Calculated properties

Task: estimate the LAK on r²SCAN geometries result for an O atom (bonded to 1 In and 2 Ga; 3.68 Å from the defect) at an O vacancy holding one H (charge -1; as H on metal; the missing O was bonded to 3 Ga; nearest metals Ga at 1.4 Å, Zn at 2.0 Å, Ga at 2.3 Å, Zn at 3.0 Å and Ga at 3.2 Å) in amorphous oxide with a metal composition of In:Ga:Zn = 1:2:1 (remark: such values missed their lab check; a learned potential made the glass; metals trap two of the electrons, and in HSE06 such forms are almost never as stable as charge +1).
Answer: ¹⁷O quadrupole coupling C_Q (eQV_zz/h) 5.30 MHz

Q: What does r²SCAN+rVV10 give for ZrCl4 adsorbed on a free monolayer of MoS2 (coverage 0.72 per nm², intact) (remark: not checked against measurements)?
A: The binding energy to the surface (negative if bound) is -0.44 eV.

Task: estimate the ωB97M-V//ωB97X-D3(BJ) result for the gas-phase dissociation Sb(SH) → Sb + SH (remark: not checked against measurements).
Answer: bond dissociation energy at 0 K 2.39 eV

Task: estimate the rev-vdW-DF2 result for CHCHC adsorbed on Rh(111) precovered with 4.0 I per nm² (1.01 nm² cell) (remark: this method missed its lab check on clean surfaces).
Answer: formation energy ΔEf with respect to gaseous CH₄ and H₂ 3.70 eV and adsorption energy difference from the bare surface (positive if weaker) 0.60 eV

Task: estimate the r2SCAN result for SnO2 (P42/mnm) with As on 4.17% of the Sn sites (1.1×10²¹ cm⁻³) (periodic array of neutral dopants, at the undoped r2SCAN lattice, no spin-orbit coupling) (remark: not checked against measurements).
Answer: Fermi energy above the conduction band edge for jellium doping of the pure host to the same electron density 1.297 eV

Task: estimate the HSE06 on r²SCAN geometries result for an ordered alloy with Sc substituting for 1 of 4 Al atoms in AlN [No. 186] (wurtzite phase, neutral P3m1 Al₃ScN₄ cell with complete (0001) layers of Sc, sheared on the (101̄0) plane in the [1̄21̄0] direction, remaining stresses relaxed to zero) (remark: on a coarse k-mesh that may miss the band edges).
Answer: E_LUMO − E_HOMO at the r²SCAN σ_max (0 in case of carrier doping by the impurity) 4.37 eV

Q: What does r2SCAN give for substitutional As on the Si site at the C core of the basal 30° Shockley partial dislocation in hexagonal SiC [No. 186] (4H polytype, Burgers vector 1/3⟨1-100⟩, line along ⟨11-20⟩, glide plane (0001), core structure: glide set, with its core atoms paired along the line, one defect per 12.3 Å of line)?
A: The d_min(As–X) in bulk, X = any neighboring atom, charge state +1 is 1.92 Å and the Löwdin atomic charge on As in the bulk (q = +1) is 1.20 e.

Task: estimate the scalar-relativistic r²SCAN result for an isolated system of one neutral sodium atom and one neutral vanadium atom (spin-polarized (unrestricted), lowest state found).
Answer: spin-squared expectation value ⟨S²⟩ at 0.45 Å 0.00, spin-squared expectation value ⟨S²⟩ at 0.5 Å 0.00, spin-squared expectation value ⟨S²⟩ at 0.6 Å 0.00, spin-squared expectation value ⟨S²⟩ at 0.7 Å 0.00, spin-squared expectation value ⟨S²⟩ at 0.8 Å 0.00 and spin-squared expectation value ⟨S²⟩ at 0.9 Å 2.04

Task: estimate the r²SCAN+rVV10 result for a Pca2_1 HfO₂ (011) slab in vacuum (8 cation layers) (polar axis [001], H₂O-covered surfaces (1 H₂O/37 Å² each)) (remark: not checked against measurements).
Answer: average cation Bader charge in cation layer 1 (counted from the positive polar surface) 2.61 e, average cation Bader charge in cation layer 2 (counted from the positive polar surface) 2.66 e, average cation Bader charge in cation layer 3 (counted from the positive polar surface) 2.65 e, average cation Bader charge in cation layer 4 (counted from the positive polar surface) 2.66 e, average cation Bader charge in cation layer 5 (counted from the positive polar surface) 2.66 e and average cation Bader charge in cation layer 6 (counted from the positive polar surface) 2.66 e

Q: What does r²SCAN ΔSCF on r²SCAN+rVV10 geometries give for a surface As atom (bonded to H, As and 2 Ga; 0.4 Å below the surface's top heavy atom; one of 4 alike) of GaAs(100)-(2×2), ending in As dimers with one H each (remark: its lab check passed, but had no case like this)?
A: The binding energy offset of the arsenic 3d5/2 photoemission peak from the substrate's own peak is 0.81 eV, the initial-state contribution to the As 3d5/2 core-level shift relative to the substrate peak is 0.54 eV and the final-state term of ΔEB(As 3d5/2) relative to the substrate peak is 0.27 eV.

Task: estimate the r2SCAN result for Si on Ga's site in wurtzite GaN [P63mc] (charge +1, C3v symmetry, local vibrational mode: the 2nd highest of 5, mostly of atoms other than the defect's Si) (remark: may lie within the host's longitudinal optical band).
Answer: harmonic vibrational frequency shift on substituting ³⁰Si for the defect's ²⁸Si 0.0 cm⁻¹ and ν_harm(¹⁵N) − ν_harm(¹⁴N) for substitution of one N at a distance of 1.78 Å from the defect Si -13.7 cm⁻¹

Q: What does r2SCAN give for the F-43m SiGe host with bismuth incorporated at 3.7% of the germanium lattice positions (8.7×10²⁰ cm⁻³) (ordered alloy, neutral dopants in a periodic supercell, undoped r2SCAN lattice parameters) (remark: the same calculation in HSE06 missed its lab check)?
A: The optical effective mass change with SOC relative to the value without SOC (undoped host, rigid bands, equal electron count) is 0.0 %.

Q: What does r2SCAN give for an O atom (bonded to 1 In, 1 Ga and 1 Zn; 3.83 Å from the defect) at interstitial H (charge +1; as a hydroxyl; nearest metals Zn at 2.5 Å, Zn at 2.6 Å, In at 2.7 Å, Zn at 2.9 Å and Zn at 3.0 Å) in InGaZnO₄ quenched into the amorphous state at 3 K ps⁻¹ (remark: such values missed their lab check; a learned potential made the glass)?
A: The ¹⁷O quadrupole coupling C_Q (eQV_zz/h) is 3.65 MHz and the asymmetry parameter of the nuclear quadrupole interaction is 0.16.

Q: What does r²SCAN ΔSCF on r²SCAN+rVV10 geometries give for a surface O atom (bonded to H and 2 Al, and to Al of the adsorbate; donating 2 H bonds to O; 0.2 Å above the adsorbate-free surface's top heavy atom) beside intact adsorbed AlMe2F on hydroxylated α-Al₂O₃(0001) (15.3 bridging OH/nm²) (surface coverage 0.73 nm⁻²) (remark: its lab check passed, but had no case like this)?
A: The O 1s binding energy (referenced to the vacuum level of the adsorbate-free surface, calibrated to one measured line) is 536.54 eV, the binding energy offset of the oxygen 1s photoemission peak from the substrate's own peak is 2.30 eV, the initial-state contribution to the O 1s core-level shift relative to the substrate peak is 1.77 eV and the final-state term of ΔEB(O 1s) relative to the substrate peak is 0.53 eV.

Task: estimate the PBEsol result for the jump of one host Pd atom into a neighboring Pd vacancy in Pd2Si [P-62m] (2.82 Å jump with fractional vector -0.34, 0, 0.5, from the 3f Pd site to the 3g Pd site) (remark: not checked against measurements; the crystal distorts easily, so it may depend on the cell).
Answer: forward hop barrier 0.86 eV and energy barrier for the reverse jump 0.87 eV

Q: What does r2SCAN give for Ti-doped m-Hf₀.₅Zr₀.₅O₂ (P21/c), 9.38 cat% Ti (0 GPa, Zr₁₅Hf₁₄Ti₃O₆₄ quasirandom supercell, single configuration)?
A: The mean static dielectric constant at fixed strain is 20.5, the lowest principal static dielectric constant at constant strain is 16.3, the intermediate principal value of the clamped static dielectric tensor is 21.4 and the highest principal static relative permittivity at constant strain is 24.0.

Task: estimate the PBEsol ΔSCF on r²SCAN geometries result for a Ti atom (bonded to 6 N at 2.09 to 2.13 Å; 4.2 Å into the electrode from the electrode's outer plane against the amorphous SiO2) in a stack of MIM capacitor with TiN(001) electrodes, amorphous HfO₂ and amorphous SiO₂ dielectrics and 1.7 added O per nm² (remark: atoms' shifts narrowly missed their lab check; one small model of the interface).
Answer: Ti 2p3/2 binding energy relative to the Fermi level, calibrated to one measured line 455.57 eV, relative Ti 2p binding energy (mean line inside the electrode set to zero) 0.00 eV, titanium 2p binding energy shift excluding final-state screening, measured from the average line inside the electrode 0.00 eV and Ti 2p final-state shift (screening part only) relative to the electrode-interior mean 0.00 eV

Q: What does r²SCAN+rVV10 give for planar-constrained hexagonal h-AlN with 4.17% of the cations replaced by Mg and 4.17% by Sn (0 GPa, Al₄₄Mg₂Sn₂N₄₈ quasirandom supercell, single configuration) (remark: not checked against measurements)?
A: The cell length a is 3.315 Å and the c-axis lattice parameter is 4.186 Å.

Q: What does scalar-relativistic r²SCAN give for an isolated system of one neutral rhodium atom and one neutral antimony atom (collision: head-on, energy: CM frame, electronic state: lowest found) (remark: not checked against measurements)?
A: The minimum approach distance at an energy of 1000 eV is 0.712 Å and the minimum approach distance at an energy of 3000 eV is 0.514 Å.

Task: estimate the r2SCAN result for Sc-doped polar orthorhombic Hf₀.₅Zr₀.₅O₂ (Pca2₁) with Sc on 6.25% of cation sites and charge-compensating vacancies on 1.56% of O sites ((001) film, biaxial strain ε = -1%, one Hf₁₅Zr₁₅Sc₂O₆₃ quasirandom cell, lowest-lying unconstrained +P to −P path found, 32 f.u.) (remark: not checked against measurements; the path passes a structure below both polar states).
Answer: polarization reversal barrier 30.7 meV per formula unit

Task: estimate the ωB97M-V/SMD//B3LYP-D4 result for the reaction of CH₃C(O)OOH with GeH(SiH₃)₃ in water to give CH₃COOH and Ge(OH)(SiH₃)₃ (pure water as a continuum only, non-dissociated solutes at 1 mol/L) (remark: checked against only a few measurements).
Answer: free-energy change ΔG from reactants to products at 25 °C -343.7 kJ mol⁻¹ and electronic energy of reaction -351.4 kJ mol⁻¹

Task: estimate the r2SCAN result for a Ga atom (bonded to 4 O; 2.49 Å from the defect) at interstitial H (charge -1; as H on metal; nearest metals Zn at 1.6 Å, Zn at 2.0 Å, Ga at 2.5 Å, In at 3.2 Å and In at 3.2 Å) in amorphous oxide with a metal composition of In:Ga:Zn = 4:2:3 (remark: such values missed their lab check; a learned potential made the glass; usually not the lowest form at this charge).
Answer: nuclear quadrupole coupling constant C_Q of ⁷¹Ga -17.8 MHz and asymmetry parameter of the nuclear quadrupole interaction 0.86

Q: What does PBE0-D3(BJ) give for the gas-phase reaction LaCl3(OMe2) → LaCl3 + Me2O?
A: The r(La-O), leaving ligand, reactant geometry is 2.475 Å, the total Wiberg-Mayer bond order to the leaving ligand is 0.35, the relaxed force constant (1/compliance constant) of the scissile bond is 77 N/m, the QTAIM charge of the leaving ligand in the reactant is 0.06 e and the electronic bond dissociation energy without fragment relaxation is 120 kJ mol⁻¹.

Q: What does r2SCAN give for coherent AlAs/GaAs(001) heterostructure with no strain relaxation in AlAs (int. 1) (remark: the same calculation in HSE06 missed its lab check)?
A: The valence band offset (VBM of GaAs less that of AlAs) is 0.51 eV.

Task: estimate the PBEsol result for tetragonal (P42/nmc) HfO2 with Mg on 6.25% of the cation sites and compensating vacancies on 3.12% of the O sites (stress-free, one quasi-random Hf30Mg2O62 cell) (remark: not checked against measurements; the tetragonal cell is distorted, and is tetragonal only on average).
Answer: direction-averaged optical permittivity 4.99

Task: estimate the PBEsol result for cubic TiN [No. 225] (tensile loading in the [221] direction, uniaxial stress state) (remark: not checked against measurements; in r2SCAN an instability sets in before the peak).
Answer: nominal tensile strain at the stress maximum 32.5 %

Task: estimate the r²SCAN+rVV10 result for a gain peak (mostly the antisymmetric Si-O stretch of O bonded to two Si) in the infrared difference spectrum (after less before, reacting groups only, field normal to the surface, 20 cm-1 line width) of the step O-H* + SiHCl3 → O-SiHCl2* + HCl on a-SiO₂ (4.1 OH/nm²) (supercell cross-section 1.5 nm²) (remark: not checked against measurements; one small patch, and a learned potential made the glass; the product may have lower forms).
Answer: gain in integrated IR intensity per cell, taken as that of one line of matching height 210 km/mol

Task: estimate the HISS result for Re on Si's site in β-Si3N4 [P63/m] (net spin 1 μB at charge -4 and 2 μB at charge -5, in a metastable form at charge -5) (remark: one charge is never the lowest (negative U); an unsure charge correction; such values missed their lab check).
Answer: relaxation energy in charge state -4, from the equilibrium geometry of charge state -5 0.90 eV, Huang–Rhys S of the final charge state -4 after a vertical transition at the geometry of charge state -5 24, effective vibrational energy ħΩ of the charge -4 state along the -4/-5 configuration coordinate 31 meV, relaxation energy in charge state -5, from the equilibrium geometry of charge state -4 1.01 eV, Huang–Rhys S of the final charge state -5 after a vertical transition at the geometry of charge state -4 23 and effective vibrational energy ħΩ of the charge -5 state along the -4/-5 configuration coordinate 37 meV

Q: What does r²SCAN+rVV10 give for Cu(100)-supported Au4 cluster (most stable isomer lying flat on the surface)?
A: The r_min(Au-Au) within the cluster is 2.69 Å, the shortest bond length to surface Cu is 2.51 Å, the Bader charge transfer from the cluster to the support (positive when the cluster loses electrons) is -1.22 e, the sum of the Hirshfeld spin moments of the cluster atoms is 0.0 μ_B and the adhesion energy relative to the free cluster frozen in its supported geometry (positive = bound) is 9.89 eV.

Q: What does ωB97M-V//ωB97X-D3(BJ) give for the MoF₃⁺ + O dissociation pathway of isolated MoOF₃⁺ (remark: not checked against measurements)?
A: The D(0 K) is 6.10 eV.

Task: estimate the optB88-vdW//rev-vdW-DF2 result for atomic O adsorbed on Ru(0001) precovered with 2.0 tmm per nm² (1.02 nm² cell, tmm: trimethylenemethane) (remark: the same calculation in rev-vdW-DF2 missed its lab check on clean surfaces).
Answer: formation energy ΔEf with respect to gaseous H₂O and H₂ -0.61 eV and adsorption energy difference from the bare surface (positive if weaker) 0.07 eV

Task: estimate the DD-PBE0 on HSE06 geometries result for C on Si's site next to interstitial N in diamond cubic Si [Fd-3m] (charge 0, spin 1/2, about C1 symmetry, nucleus: Si with 4 Si at 2.36 to 2.44 Å, 5.74 Å from the atom with the most spin) (remark: the isotropic part lacks core polarization).
Answer: Si-29 contact hyperfine constant -63.2 MHz and ²⁹Si anisotropic hyperfine parameter b (with A∥ = a + 2b) -4.80 MHz